Computed values

CoAlO₃ (R3c) / r²SCAN+U / density 5.22 g/cc / E_hull (compound itself excluded from the hull) 24 meV per atom
Y₂Mn₂O₅ (P-4m2) / r²SCAN+U / computed Eg^dir 1.32 eV
In₂W₂O₅ (P2₁/c) / r2SCAN / net spin moment 0.00 μB per atom
Pa2AsS (R-3m) / r2SCAN / E_form -1.48 eV atom⁻¹
CaNiPd₂(112) (P4/mmm) / PBEsol / electron work function 2.71 eV
CoTiW₂S₆ (P312) / r²SCAN+rVV10 (remark: the magnetic order is undecided) / net spin moment 0.07 μB per atom
ZnSnSb₂ (zinc tin antimonide) (I-42d) / r²SCAN+rVV10 / elastic shear modulus 27 GPa / modulus of elasticity 69 GPa
Fe₂ScVO₆ (R3), transition: Curie / HSE06 fit to orders / TC^MFA (HSE06 total-energy mapping) 464 K / θCW (HSE06, fit to magnetic configurations) -194 K / magnon bandwidth from HSE06 energy mapping 153 meV / magnon stiffness by total-energy mapping with HSE06 154 meV Å²
Zr₂Co₂NiCuIn₂ (P-4m2) / r2SCAN / density 8.59 g/cc / cohesive energy Ec 4.62 eV atom⁻¹ / density of states at the Fermi energy 0.332 per eV per atom
AlVO4 (P3121) / HSE06 / computed energy gap 5.28 eV
IrMo₃Te₅ (P1) / r²SCAN+rVV10 / density 7.44 g/cc / E_hull (compound itself excluded from the hull) 97 meV per atom / cohesive energy Ec 4.45 eV atom⁻¹ / density of states at the Fermi energy 0.36 per eV per atom
ThCl₄ (thorium tetrachloride) (P2₁/c), spin-paired calculation / r²SCAN+U+rVV10 / density 4.41 g/cc [experimental value: ThCl4 (orthorhombic): density = 4.59 g/cm³]